Compound & Case & Theory & Remark & Lower limit of log10 of the uptake rate on oxidised Mo over that on SiO$_{2}$ at 250 °C & Lower limit of log10 of the uptake rate on oxidised Mo over that on SiO$_{2}$ at 350 °C & Upper limit of the common logarithm of the ratio of the uptake rate on oxidized molybdenum to that on SiO$_{2}$ at 250 °C & Upper limit of the common logarithm of the ratio of the uptake rate on oxidized molybdenum to that on SiO$_{2}$ at 350 °C \\
\hline
MoO$_{3}$ (amorphous, OH: 4.1 nm⁻², Mo native oxide model) vs SiO$_{2}$ (amorphous, OH: 4.1 nm⁻²) & initial uptake of tricarbonyl(trimethylenemethane)ruthenium after the inhibitor 3-hexyne (100 Pa; a layer with a one-molecule gap in each cell wherever it stays), P$_{prec}$ = 10 Pa & transition-state theory on HSE06-D3(BJ)//r²SCAN+rVV10 (no better than guessing on published processes) & r2SCAN+rVV10 missed its lab check on sticking probabilities; first steps on ideal surfaces, not a film's selectivity; one patch of a glass that a learned potential made; the limits are for a further step that takes 1 s or no time; the reference surface relaxed to a lower form; the slab has a lower form; this approach missed its lab check on selectivity; uptake on oxidised Mo is rough & 1.4 & -0.6 & 3.7 & 6.1 \\